Calculated properties

crystal & case & theory & remark & result \\
\hline
uncovered W(100) substrate & one impact of a neutral 8 eV He atom, incident at 90° to the surface plane, undeflected path 1.87 and 0.60 Å from W atoms at the top and 1.5 Å below it, respectively, target temperature 0 K, depth increasing inward from the highest host atom & r2SCAN molecular dynamics & one trajectory, not a mean & potential energy change ΔV at 98.8 fs along the trajectory 0.46 eV \\
OH-bearing amorphous Al$_2$O$_3$, rearranged & recoil ejection of Al from the surface, Al sitting 3.04 Å below the top atom, 4-fold coordinated to substrate O, one run after a 20.33 eV kick straight out along the normal, lateral cell area 1.11 nm², 0 K & r2SCAN molecular dynamics & a learned potential made the glass & potential energy change ΔV at 4.53 fs along the trajectory 1.57 eV; potential energy change ΔV at 9.34 fs along the trajectory 4.23 eV; potential energy change ΔV at 13.73 fs along the trajectory 6.83 eV; potential energy change ΔV at 19.75 fs along the trajectory 10.18 eV; potential energy change ΔV at 26.98 fs along the trajectory 12.66 eV; potential energy change ΔV at 33.96 fs along the trajectory 13.87 eV \\
TiN(100), initially bare, with N swapped for 3 Cl at 2.8 nm⁻² & recoil ejection of Ti from the surface, outward normal kick of 9.7 eV, Ti site with 1 Ti-N and 4 Ti-Cl bonds to the surface, 0.48 Å down from the uppermost atom, 0.71 nm² surface cell at 0 K, one trajectory & r2SCAN molecular dynamics & - & potential energy change ΔV at 8.67 fs along the trajectory 1.08 eV; potential energy change ΔV at 18.09 fs along the trajectory 1.94 eV; potential energy change ΔV at 26.35 fs along the trajectory 2.73 eV; potential energy change ΔV at 37.24 fs along the trajectory 4.37 eV; potential energy change ΔV at 50.48 fs along the trajectory 6.12 eV; potential energy change ΔV at 64.02 fs along the trajectory 7.12 eV \\
uncovered Al(100) substrate & one impact of a neutral 50 eV Ar atom, θ$_i$ = 0° from the normal, aim point 0.1 Å off the topmost Al, impact parameter b = 0.10 Å (top Al) and 1.90 Å (Al, 2.1 Å deep), T$_{slab}$ = 0 K, depth = 0 at the topmost host atom, positive downward & r2SCAN molecular dynamics & one trajectory, not a mean & potential energy change ΔV at 0.8 fs along the trajectory -0.02 eV; potential energy change ΔV at 5 fs along the trajectory 0.05 eV; potential energy change ΔV at 9.2 fs along the trajectory 0.53 eV; potential energy change ΔV at 13.4 fs along the trajectory 2.65 eV; potential energy change ΔV at 18 fs along the trajectory 17.33 eV; potential energy change ΔV at 19.1 fs along the trajectory 20.99 eV \\
rearranged form of bare β-Si3N4(0001) & one impact of a neutral 5 eV H atom, incident along the normal, on a line that passes 1.78 Å from N 0.8 Å below the top and 0.46 Å from Si 1.9 Å below the top, slab at 0 K, depths below the host's highest atom, negative above it & r2SCAN molecular dynamics & one trajectory, not a mean & potential energy change ΔV at 67.6 fs along the trajectory 0.18 eV \\
fluorinated monoclinic HfO$_2$($\bar{1}$11) at a coverage of 18.3 F nm⁻² & one impact of a neutral 50 eV Ne atom, normal incidence, impact parameters 1.14 Å to F (1.0 Å above the surface) and 1.30 Å to Hf (0.5 Å below), slab at 0 K, depth measured from the topmost host atom, positive inward & r2SCAN molecular dynamics & one trajectory, not a mean & potential energy change ΔV at 435 fs along the trajectory 15.70 eV \\
clean (100) surface of MgO & one impact of a neutral 25 eV Ar atom, incidence angle 0°, b = 1.09 Å from the top O and b = 1.11 Å from the top Mg, T$_{slab}$ = 0 K, depth below the uppermost host atom, negative above & r2SCAN molecular dynamics & the total energy wasn't well conserved; one trajectory, not a mean & potential energy change ΔV at 230.8 fs along the trajectory 7.21 eV \\
pristine Si(100) in the p(2×2) buckled-dimer reconstruction after an uptake of 6.8 HBr nm⁻² & recoil ejection of SiBr3(SiH) from the surface, single trajectory, recoil energy 7.341 eV, whole SiBr$_3$(SiH) group kicked along the outward surface normal, 2 Si–Si bonds to the surface, group's Si atom 3.10 Å below the topmost atom, 1.18 nm² cell, 0 K & r2SCAN molecular dynamics & - & potential energy change ΔV at 453.15 fs along the trajectory 5.35 eV; potential energy change ΔV at 614.63 fs along the trajectory 5.38 eV \\
Ge(100)-(2×1) with one SH and one H on each dimer, all SH on the same side of the dimer row & recoil ejection of H from the surface, 1.28 nm² slab at 0 K, H launched at 3.314 eV along the outward normal from 0.89 Å below the top atom, 1 bond to substrate Ge, single run & r2SCAN molecular dynamics & - & potential energy change ΔV at 2.26 fs along the trajectory 1.03 eV; potential energy change ΔV at 5.28 fs along the trajectory 2.29 eV; potential energy change ΔV at 9.8 fs along the trajectory 2.81 eV; potential energy change ΔV at 16.14 fs along the trajectory 3.02 eV \\
GaN(0001) with three Cl for every four top Ga atoms & one impact of a neutral 25 eV Xe atom, normal incidence, impact parameters 1.42 Å to Cl (1.8 Å above the surface) and 0.16 Å to Ga (0.1 Å below), slab at 0 K, depth measured from the topmost host atom, positive inward & r2SCAN molecular dynamics & one trajectory, not a mean & potential energy change ΔV at 482.7 fs along the trajectory 7.66 eV \\